hexagonal Bi3AlTi5 (P63/mcm, hexagonal) / r2SCAN / magnetic moment per atom 0.00 μB/atom
Nb4AlSb2 (I4/mcm) / r2SCAN / cell volume per atom 19.6 Å³/atom
orthorhombic ZrAcO2N (Pnma, orthorhombic) / an optimally tuned hybrid (PBE-based, with a spin-orbit correction) / computed Eg^dir − Eg (optimally tuned hybrid) 0.00 eV
monoclinic AsO2 (P21, monoclinic) / r2SCAN+rVV10 / E_f -1.23 eV per atom; vs experiment: As2O4 (phase not stated): formation enthalpy -734.8 kJ/mol (298 K)
Sb2TeSe5 (Cmcm), neutral Te vacancy / r2SCAN+rVV10 / change in net spin moment caused by a single vacancy 0.00 μB
SrMoO3 (C2/m) / r2SCAN+U / magnetic moment per atom 0.00 μB/atom
hexagonal Hf2BP (P63/mmc, hexagonal) / r2SCAN / B0 160 GPa
alpha-Ge3N4, ion: Cu, by: interstitial, directions: 1 / r2SCAN (on a learned potential's structures, which DFT didn't relax again where its forces were small, with any size correction from that potential's own relaxations) / interstitial Cu migration barrier along the lowest-energy path 3.56 eV
L12 PtNi3, (2 2 1) facet / r2SCAN / vacuum work function 4.67 eV
CaIrSi (P213), (111) surface / r2SCAN / surface energy σ 1.25 J/m²
triclinic WLaCaLiO6 (P-1, triclinic) / r2SCAN / modulus of rigidity 54 GPa / Young's modulus of elasticity 138 GPa
Tl2InAlP4 (I-4) / r2SCAN+rVV10 / density 5.64 g/cm3 / E_compound − E_competing phases 110 meV/atom / atomisation energy per atom 3.34 eV per atom